First-principles data

## mercury zinc selenide HgZnSe2 (#160), biaxially strained by -1% in the (0001) plane ({111} in cubic notation)
PBEsol results
computed highest occupied to lowest unoccupied eigenvalue gap: 0.000 eV

## Al5Ga3As4Sb4 (#156), beryllium incorporated on the aluminum sublattice (site 4 of 5), doped with 20% beryllium
PBEsol+D3(BJ) results
computed highest occupied to lowest unoccupied eigenvalue gap: 0.000 eV

## Li6LaYBi4 (P2/m)
PBEsol results
computed highest occupied to lowest unoccupied eigenvalue gap: 0.000 eV

## GaSb (gallium antimonide) (#36), tin incorporated on the antimony sublattice, 25% Sn doping, -1% biaxial strain in the (10-10) plane
PBE results
computed highest occupied to lowest unoccupied eigenvalue gap: 0.000 eV

## sodium titanium molybdenum oxide Na2TiMoO6 (#146), bismuth incorporated on the titanium sublattice, 1 out of 4
LDA+U results
computed highest occupied to lowest unoccupied eigenvalue gap: 0.000 eV

## LaGaO3 (Imma), Ti substituting for La, 1 in 6
r2SCAN0 results
computed highest occupied to lowest unoccupied eigenvalue gap: 4.317 eV
total magnetization of the cell: 1 Bohr magnetons
largest local magnetic moment (spin contribution): 0.733 Bohr magnetons

## SnPb3Te4 (R3m), Bi substituting for Sn, 1 in 4
PBEsol results
computed highest occupied to lowest unoccupied eigenvalue gap: 0.000 eV

## silicon-III, arsenic substitutional, 1 out of 32
SCC-DFTB (tight binding) results
computed highest occupied to lowest unoccupied eigenvalue gap: 0.000 eV

## Sn2Si5Ge7 (Imm2), neutral Ge-on-Sn antisite, 28-atom cell
PBE results
computed highest occupied to lowest unoccupied eigenvalue gap: 0.141 eV

## Se (selenium) (#152), chlorine substitutional, 1-in-27 doping, with -2.25% equibiaxial strain parallel to (0001)
PBE results
computed highest occupied to lowest unoccupied eigenvalue gap: 0.000 eV

## Pb3GeTeSe3 (Cm), Cl substituting for Se (6-fold site), 16.7% Cl
PBE results
computed highest occupied to lowest unoccupied eigenvalue gap: 0.000 eV

## Pb2ZrTiO6 (PZT 50/50) (#25), indium incorporated on the lead sublattice, 1 out of 8
HSEsol results
computed highest occupied to lowest unoccupied eigenvalue gap: 1.277 eV
total magnetization of the cell: 1 Bohr magnetons
largest local magnetic moment (spin contribution): 0.163 Bohr magnetons

## TlPF6 (thallium hexafluorophosphate) (#166), cadmium incorporated on the thallium sublattice, at a (0001) biaxial strain of -1% (ordered structure's axes), site fraction 1/4
HSE06@PBE results
computed highest occupied to lowest unoccupied eigenvalue gap: 1.638 eV
total magnetization of the cell: 1 Bohr magnetons
largest local magnetic moment (spin contribution): 0.334 Bohr magnetons

## PbSi3C4 (#156), iron incorporated on the silicon sublattice (site 3 of 3), 1 out of 12
PBEsol results
computed highest occupied to lowest unoccupied eigenvalue gap: 0.000 eV

## Co3O4 (Fd-3m), C substituting for O, 12.5% C
PBE results
remark: doubtful: the moment doesn't fit the electron count, so bands are partly filled on this k-mesh
computed highest occupied to lowest unoccupied eigenvalue gap: 0.000 eV

## Sc3InN4 (P4/mmm), Si substituting for In, 1 in 4
PBEsol results
computed highest occupied to lowest unoccupied eigenvalue gap: 0.000 eV

## HfSSe (P3m1), As substituting for Se (site 2 of 4), 25% As
PBE+D3(BJ) results
computed highest occupied to lowest unoccupied eigenvalue gap: 0.000 eV

## Ca4BiAs (I4mm), Si substituting for As, 1 in 5
PBEsol results
computed highest occupied to lowest unoccupied eigenvalue gap: 0.000 eV

## Al4B2As3Sb3 (#156), neutral arsenic-on-antimony antisite (next to 3 Al and 1 B), 36-atom simulation cell
PBE results
computed highest occupied to lowest unoccupied eigenvalue gap: 0.000 eV

## orthorhombic lanthanum tantalate, phosphorus incorporated on the oxygen sublattice (site 1 of 4), doped with 6.25% phosphorus
HSE06 results
computed highest occupied to lowest unoccupied eigenvalue gap: 1.629 eV
total magnetization of the cell: 1 Bohr magnetons
largest local magnetic moment (spin contribution): 0.322 Bohr magnetons

## tantalum niobium antimonide TaNbSb2 (#44)
r2SCAN results
computed highest occupied to lowest unoccupied eigenvalue gap: 0.000 eV

## ThGa2 intermetallic (#141), +1.6% biaxial strain in the (001) plane
r2SCANh+D4 results
computed highest occupied to lowest unoccupied eigenvalue gap: 0.026 eV

## Hg2Mg2Se3Te (#156), bismuth incorporated on the tellurium sublattice, 1 out of 4
r2SCAN results
remark: doubtful: the moment doesn't fit the electron count, so bands are partly filled on this k-mesh
computed highest occupied to lowest unoccupied eigenvalue gap: 0.000 eV

## NiP2O6 (nickel metaphosphate) (#15), neutral nickel vacancy defect (site 2 of 2), 36-atom simulation cell
r2SCAN results
computed highest occupied to lowest unoccupied eigenvalue gap: 0.211 eV